crystal, space group, method, result
Ta2O3(SeO4)2, R-3m, r²SCAN + SOC, spin-orbit-induced spin splitting in the valence band 0.00 meV; spin-splitting coefficient αVB 0.00 eV Å; conduction-band spin splitting 0.00 meV; conduction band spin splitting parameter αc 0.00 eV Å
CaMgGe, P4/nmm, r²SCAN + SOC, spin-orbit-induced spin splitting in the valence band 0.00 meV; spin-splitting coefficient αVB 0.00 eV Å; conduction-band spin splitting 0.00 meV; conduction band spin splitting parameter αc 0.00 eV Å
Li2PbThCl8, P-1, r²SCAN + SOC, spin-orbit-induced spin splitting in the valence band 0.00 meV; spin-splitting coefficient αVB 0.00 eV Å; conduction-band spin splitting 0.00 meV; conduction band spin splitting parameter αc 0.00 eV Å
FrMgSb, P4/nmm, r²SCAN + SOC, spin-orbit-induced spin splitting in the valence band 0.00 meV; spin-splitting coefficient αVB 0.00 eV Å; conduction-band spin splitting 0.00 meV; conduction band spin splitting parameter αc 0.00 eV Å
Zn3WN4, Pmn21, r²SCAN + SOC, spin-orbit-induced spin splitting in the valence band 1 meV; conduction-band spin splitting 0.00 meV; conduction band spin splitting parameter αc 0.06 eV Å
La2SbS5Br, Pnma, r²SCAN + SOC, spin-orbit-induced spin splitting in the valence band 0.00 meV; spin-splitting coefficient αVB 0.00 eV Å; conduction-band spin splitting 0.00 meV; conduction band spin splitting parameter αc 0.00 eV Å
Fr2SnO3, Cmcm, r²SCAN + SOC, spin-orbit-induced spin splitting in the valence band 0.00 meV; spin-splitting coefficient αVB 0.00 eV Å; conduction-band spin splitting 0.00 meV; conduction band spin splitting parameter αc 0.00 eV Å
CaTiSiO5, C2/c, r²SCAN + SOC, spin-orbit-induced spin splitting in the valence band 0.00 meV; spin-splitting coefficient αVB 0.00 eV Å; conduction-band spin splitting 0.00 meV; conduction band spin splitting parameter αc 0.00 eV Å
Cs3InSb2, Ibam, r²SCAN + SOC, spin-orbit-induced spin splitting in the valence band 0.00 meV; spin-splitting coefficient αVB 0.00 eV Å; conduction-band spin splitting 0.00 meV; conduction band spin splitting parameter αc 0.00 eV Å
In(TeO3)Cl, P21/c, r²SCAN + SOC, spin-orbit-induced spin splitting in the valence band 0.00 meV; spin-splitting coefficient αVB 0.00 eV Å; conduction-band spin splitting 0.00 meV; conduction band spin splitting parameter αc 0.00 eV Å
Na2NiH6, Fm-3m, r²SCAN + SOC, spin-orbit-induced spin splitting in the valence band 0.00 meV; spin-splitting coefficient αVB 0.00 eV Å; conduction-band spin splitting 0.00 meV; conduction band spin splitting parameter αc 0.00 eV Å
CH10AlFN2O6P2, Cmcm, r²SCAN + SOC, spin-orbit-induced spin splitting in the valence band 0.00 meV; spin-splitting coefficient αVB 0.00 eV Å; conduction-band spin splitting 0.00 meV; conduction band spin splitting parameter αc 0.00 eV Å